Simulation summary

AlN<sub>4</sub>Sc<sub>2</sub>Y (R-3m), external pressure of 3 GPa by PET-OMat-S (machine-learned potential) (remark: without LO-TO splitting) → highest Γ-point phonon frequency 657 cm^-1
Ga3Al2AsBi4 (Imm2) by PET-OMat-S (machine-learned potential) (remark: without LO-TO splitting) → highest Γ-point phonon frequency 294 cm^-1
CsHgInCl6 (P312) by r2SCAN+D4 (remark: without LO-TO splitting) → highest Γ-point phonon frequency 268 cm^-1
Ga<sub>2</sub>IrSc (Cmcm) by PET-OMat-S (machine-learned potential) (remark: without LO-TO splitting) → highest Γ-point phonon frequency 222 cm^-1
Cu<sub>8</sub>Ru (I4/mmm), external pressure of 12 GPa by GGA-PBEsol (remark: without LO-TO splitting) → highest Γ-point phonon frequency 272 cm^-1
C<sub>6</sub>GeSi<sub>5</sub> (R3) by GGA-PBEsol (remark: without LO-TO splitting) → highest Γ-point phonon frequency 834 cm^-1
RhPt2Sn (P4/mmm), +1.2% uniaxial strain along [110] by HSE (remark: without LO-TO splitting) → highest Γ-point phonon frequency 209 cm^-1
Ge<sub>4</sub>Si<sub>3</sub>Sn (P3m1), external pressure of 0.5 GPa by r²SCAN (remark: without LO-TO splitting) → highest Γ-point phonon frequency 459 cm^-1